crystal & symmetry & system & theory & result \\
\hline
tetragonal Hf$_{3}$Pt$_{4}$Sb$_{4}$ & I$\bar{4}$2m, #121 & - & HSE & calculated smallest valence-to-conduction band separation at the same k-point 1.93 eV \\
Tl2GeTeO6 & P-31c & no spin & r²SCAN+rVV10 & calculated smallest valence-to-conduction band separation at the same k-point 2.71 eV \\
rhombohedral Al$_{4}$SiO$_{2}$N$_{4}$ & R3m, #160 & - & HSE & calculated smallest valence-to-conduction band separation at the same k-point 3.71 eV \\
trigonal RaBaPo$_{2}$ & P$\bar{3}$m1, #164 & - & HSE & calculated smallest valence-to-conduction band separation at the same k-point 2.18 eV \\
trigonal BiTeF & P3m1, #156 & - & HSE & calculated smallest valence-to-conduction band separation at the same k-point 1.69 eV \\
sulvanite-type Cu3NbTe4 & P-43m & - & HSE & calculated smallest valence-to-conduction band separation at the same k-point 1.12 eV; theoretical density 5.99 g/cm³; energy above the lowest-energy combination of other phases 234 meV/atom \\
orthorhombic NbO$_{2}$I & Pnma, #62 & - & HSE06+D3 & calculated smallest valence-to-conduction band separation at the same k-point 2.02 eV; calculated band gap with SOC 1.72 eV; theoretical density 5.64 g/cm³; energy above the lowest-energy combination of other phases -32 meV/atom \\
Hg3WO6 & P42/mnm & no spin & r²SCAN & calculated smallest valence-to-conduction band separation at the same k-point 1.60 eV \\